Within PBEsol, Si segregated to a substitutional site at the Σ5 (210)[001] STGB in fcc Cu (0 K tensile test normal to the GB at fixed cross section, one Si solute per 0.14 nm² of GB, bicrystal model with 30 sites, 3.6 Å smallest width and 12 Å GB spacing, elongation relative to the clean bicrystal, tension positive) is found to have a normal stress σ at a strain of 0% of -0.8 GPa, a normal stress σ at a strain of 3% of 5.4 GPa, a normal stress σ at a strain of 6% of 10.5 GPa, a normal stress σ at a strain of 9% of 14.6 GPa, a normal stress σ at a strain of 12% of 17.3 GPa and a normal stress σ at a strain of 15% of 18.8 GPa.